First-principles data

Compound  Space group  System  Method  Work function Φ [eV]  lab value
germanium  P63/mmc, #194  (0001) facet, 12.4 Å thick  revPBE  3.93  Ge (Fd-3m): work function = 4.5 eV (contact potential)